First-principles data

| Compound | Case | Functional | Remark | Smallest-magnitude principal component of the ⁷Li HFC tensor [MHz] | Intermediate-magnitude principal value of the ⁷Li hyperfine tensor [MHz] | ⁷Li principal hyperfine coupling constant of largest magnitude [MHz] |
|---|---|---|---|---|---|---|
| cubic diamond (C) | substitutional Li, charge +1, spin 1, about C3v symmetry, nucleus: Li with 10 C at 1.73 to 2.43 Å, part of the defect, 1.73 Å from the atom with the most spin | HSE06 | may be spin-contaminated | 63.3 | 83.0 | 83.0 |